[DFT (PBEsol)] OH-terminated amorphous InGaZnO4 (6.9 OH nm⁻²), band of the Ga-O stretch of O bonded to two Ga and In (one mode per cell) at the reacting site before the step O-GaMe2* + H2O → O-GaMe(OH)* + CH4 (earlier: GaMe3 binds at O-H and loses Me as CH4), 1.2 nm² cell (remark: not checked against measurements; one small patch, and a learned potential made the glass; noisy force constants): infrared band strength per cell for out-of-plane polarisation = 12 km/mol
[DFT (PBEsol)] SiO2(101) (α-cristobalite, 4.9 single silanols/nm²), band of the symmetric Ru-C stretch of CH bonded to two C and Ru (one mode per cell) at the reacting site before the step O-Ru(C5H5)* + HCOOH → O-Ru(O2CH)* + CpH (earlier: RuCp2 binds at O-H and loses Cp as CpH), 1.6 nm² cell (remark: not checked against measurements; less sure, as it couples to atoms that were held): infrared band strength per cell for out-of-plane polarisation = 7.0 km/mol
[DFT (PBEsol)] β-Si3N4(10-10) with NH2 and NH coverages of 4.5 and 4.5 nm⁻², band of the Si-N stretch of NH2 bonded to Si (mixed with the motion of the slab's own bonds; 6 modes per cell) at the reacting site before the step N-H* + HfCl4 → N-HfCl3* + HCl, 1.3 nm² cell (remark: not checked against measurements; rough, from few k-points): per-cell infrared absorption intensity summed over x and y in the surface plane = 67 km/mol
[rev-vdW-DF2] Rh(111) (clean), band of the bend of CH bonded to two C and Ru (mixed with the C-C stretch of CH bonded to two C and Ru; the highest in wavenumber of 6 such; 2 modes per cell) at the reacting site after the step RuCp2 → Ru(C5H5)* + C5H5*, 1.0 nm² cell (remark: not checked against measurements; the product may have lower forms): infrared band strength per cell for out-of-plane polarisation = 0.0 km/mol
[r2SCAN+rVV10] hydroxylated α-Al2O3(0001) with a bridging OH density of 15.3 nm⁻², band of the wag of CH2 bonded to C and Si (mixed with the rock of CH3 bonded to C; twist of CH2 bonded to C and Si; 2 modes per cell) at the reacting site after the step O-H* + Si(nPr)Cl3 → O-Si(nPr)Cl2* + HCl, 1.4 nm² cell (remark: not checked against measurements; the product may have lower forms): infrared band strength per cell for out-of-plane polarisation = 5.4 km/mol
[rev-vdW-DF2] AlN(10-10) with 1 ML NH2 atop surface Al and 1 ML H atop surface N (one per site), band of the bend of NH bonded to Al and Hf (mixed with the bend of NH bonded to three Al; the higher in wavenumber of 2 such; one mode per cell) at the reacting site before the step N-H* + N-Hf(NH2)3* → (N)2Hf(NH2)2* + NH3 (earlier: HfCl4 binds at N-H and loses Cl as HCl, then NH3 replaces the grafted group's Cl with NH2, releasing HCl (three times)), 0.9 nm² cell (remark: not checked against measurements): infrared band strength per cell for out-of-plane polarisation = 72 km/mol
[rev-vdW-DF2] Ir(111) (clean), band of the rock of CH3 bonded to Si (mixed with the antisymmetric Si-C stretch of CH3 bonded to Si; the 2nd highest in wavenumber of 3 such; 2 modes per cell) at the reacting site before the step SiMe3* → SiMe2* + Me* (earlier: SiMe3(NMe2) dissociates at its bond to NMe2), 1.0 nm² cell (remark: not checked against measurements): infrared band strength per cell for out-of-plane polarisation = 0.1 km/mol
[rev-vdW-DF2] silicon (100)-(2×1) surface with one OH group and one hydrogen atom per dimer and the groups lined up on one side of the row, band of the bend of SiH bonded to three Si (4 modes per cell) at the reacting site before the step O-H* + MoO2Cl2 → O-MoO2Cl* + HCl, 1.2 nm² cell (remark: not checked against measurements): infrared band strength per cell for out-of-plane polarisation = 0.6 km/mol